Q: What does r2SCAN+rVV10 give for Bi2AgPtBa (space group P4/nmm)?
A: The L* is 71, the a* coordinate in CIELAB color space is -2, the CIELAB b* (+ yellow, − blue) is -1 and the C* (CIELAB color) is 2.

Task: estimate the DFT-r2SCAN result for AlGaPd4Zr2 (space group P-3m1).
Answer: L* 73, a* coordinate in CIELAB color space -4, CIELAB b* (+ yellow, − blue) -7 and C* (CIELAB color) 8

Task: estimate the DFT-r2SCAN result for RuMnTiGe (space group I-4m2).
Answer: L* 77, a* coordinate in CIELAB color space 0.00, CIELAB b* (+ yellow, − blue) -1 and C* (CIELAB color) 1

Task: estimate the DFT-r2SCAN result for AlWTi2 (space group P4/mmm).
Answer: L* 79, a* coordinate in CIELAB color space -3, CIELAB b* (+ yellow, − blue) 1 and C* (CIELAB color) 3

Task: estimate the DFT-r2SCAN result for Ca2Pd2ZnAl (space group Ibam).
Answer: L* 89, a* coordinate in CIELAB color space -3, CIELAB b* (+ yellow, − blue) 13 and C* (CIELAB color) 13

Q: What does DFT-r2SCAN give for GaCo4Ti5 (space group P4/mmm)?
A: The L* is 76, the a* coordinate in CIELAB color space is 0.00, the CIELAB b* (+ yellow, − blue) is -3 and the C* (CIELAB color) is 3.

Task: estimate the DFT-r2SCAN result for Zr2NbAl (space group Cmcm).
Answer: L* 78, a* coordinate in CIELAB color space 0.00, CIELAB b* (+ yellow, − blue) -1 and C* (CIELAB color) 1

Task: estimate the r2SCAN+rVV10 result for Au3Pt3Te8 (space group R-3m).
Answer: L* 73, a* coordinate in CIELAB color space 0.00, CIELAB b* (+ yellow, − blue) -3 and C* (CIELAB color) 3

Q: What does DFT-r2SCAN give for AgPdO2 (space group Pmmm)?
A: The L* is 57, the a* coordinate in CIELAB color space is 6, the CIELAB b* (+ yellow, − blue) is 7 and the C* (CIELAB color) is 9.

Q: What does DFT-r2SCAN give for ZnAg2 (space group C2/c)?
A: The L* is 94, the a* coordinate in CIELAB color space is 0.00, the CIELAB b* (+ yellow, − blue) is 5 and the C* (CIELAB color) is 5.

Task: estimate the DFT-r2SCAN result for Hf3Cu2Zn9 (space group Immm).
Answer: L* 76, a* coordinate in CIELAB color space 3, CIELAB b* (+ yellow, − blue) 5 and C* (CIELAB color) 6

Q: What does DFT-r2SCAN give for ZnCuNiLa (space group R3m)?
A: The L* is 81, the a* coordinate in CIELAB color space is 0.00, the CIELAB b* (+ yellow, − blue) is 4 and the C* (CIELAB color) is 4.

Q: What does r2SCAN+U give for infinite-layer NiLaO2?
A: The L* is 50, the a* coordinate in CIELAB color space is 1, the CIELAB b* (+ yellow, − blue) is -7 and the C* (CIELAB color) is 7.

Q: What does DFT-r2SCAN give for MgBaSi (space group P4/nmm)?
A: The L* is 76, the a* coordinate in CIELAB color space is -2, the CIELAB b* (+ yellow, − blue) is 3 and the C* (CIELAB color) is 3.

Q: What does DFT-r2SCAN give for Al6AgLa2Si4 (space group R-3m)?
A: The L* is 75, the a* coordinate in CIELAB color space is 0.00, the CIELAB b* (+ yellow, − blue) is -1 and the C* (CIELAB color) is 1.

Task: estimate the DFT-r2SCAN result for Ga7AuLa2 (space group P-4m2).
Answer: L* 83, a* coordinate in CIELAB color space 0.00, CIELAB b* (+ yellow, − blue) 1 and C* (CIELAB color) 1